Simulation summary

Calculations on In substituting for Zn in BaSrPd2Zn2 (space group P-3m1) (1 in 8) with r2SCAN yield a DOS near EF (about ±0.4 eV) of 0.420 states/eV per atom.
With HSE06, we obtain for AgRh2Hf (space group No. 123) a DOS near EF (about ±0.4 eV) of 0.584 states/eV per atom.
With r2SCAN, we obtain for Ga3InTi2Ca (space group No. 42) a DOS near EF (about ±0.4 eV) of 0.728 states/eV per atom, a Voigt–Reuss–Hill shear modulus of 49.43 GPa, a modulus of elasticity (Hill average) of 124.2 GPa, an enthalpy of mixing ΔH_mix from the I4/mmm end members CaTi2Ga4 and CaTi2In4 of 21.47 meV per atom, a Poisson's ratio (Voigt–Reuss–Hill average) of 0.257 and a polycrystalline longitudinal sound velocity of 5.106 km s⁻¹.
With LDA, we obtain for ZrNbSi2Bi2 (space group No. 99) a DOS near EF (about ±0.4 eV) of 0.367 states/eV per atom.